{"compound": "hydroxylated (101) face of α-cristobalite SiO2 with 4.9 OH nm⁻² present as single silanols", "system": "band of the rock of CH3 bonded to Si (mixed with the antisymmetric Si-C stretch of CH3 bonded to Si; motion of the slab's own bonds; the 3rd highest in wavenumber of 3 such; 2 modes per cell) at the reacting site before the step O-SiMe3* + ZrCp(NMe2)3 → O-Zr(C5H5)(NMe2)2* + SiMe3(NMe2) (earlier: SiMe3(NMe2) binds at O-H and loses NMe2 as HNMe2), 1.6 nm² supercell", "method": "r²SCAN+rVV10", "remark": "such values missed their lab check in r2SCAN+rVV10; less sure, as it couples to atoms that were held", "ω_harm (intensity-weighted mean) [cm⁻¹]": 665, "ω_harm (D in place of H) [cm⁻¹]": 501}
{"compound": "(10-10)-oriented β-Si3N4 with 4.5 NH2 and 4.5 NH surface species per nm²", "system": "band of the antisymmetric C-H stretch of CH3 bonded to N (the 3rd highest in wavenumber of 3 such; one mode per cell) at the reacting site after the step N-H* + Hf(NMe2)4 → N-Hf(NMe2)3* + HNMe2, 1.3 nm² supercell", "method": "GGA-PBEsol", "remark": "such values missed their lab check in r2SCAN+rVV10; the product may have lower forms", "harm. freq. [cm⁻¹]": 2826}
{"compound": "hydroxylated monoclinic HfO2(-111) slab carrying 2.3 bridging and 2.3 terminal OH groups per square nanometer", "system": "band of the symmetric C-H stretch of CH3 bonded to S (one mode per cell) at the reacting site after the step OH* + MeSO3H → O3SMe* + H2O, 1.3 nm² supercell", "method": "GGA-PBEsol", "remark": "such values missed their lab check in r2SCAN+rVV10; the product may have lower forms", "harm. freq. [cm⁻¹]": 2981}
{"compound": "Si(110) slab with H atoms on the remaining surface sites", "system": "band of the wag of SiH2 bonded to Ge and Si (one mode per cell) at the reacting site after the step Si2H6(g) → Si2H5* + H* (at two bonded surface atoms (bare Si and bare Ge)), 1.3 nm² supercell", "method": "rev-vdW-DF2", "remark": "the product may have lower forms", "harm. freq. [cm⁻¹]": 698}
{"compound": "amorphous InGaZnO4 with 6.9 OH/nm²", "system": "band of the Ga-O stretch of OH bonded to Ga and Mo (one mode per cell) at the reacting site before the step O-H* + O-MoO2Cl* → (O)2MoO2* + HCl (earlier: MoO2Cl2 binds at O-H and loses Cl as HCl), 1.2 nm² supercell", "method": "r²SCAN+rVV10", "remark": "such values missed their lab check in r2SCAN+rVV10; one small patch, and a learned potential made the glass", "harm. freq. [cm⁻¹]": 587, "ω_harm (D in place of H) [cm⁻¹]": 558}